compound	symmetry	functional	E_form [eV atom⁻¹]
Na2BaGeO4	I-42m	HSE06	-2.08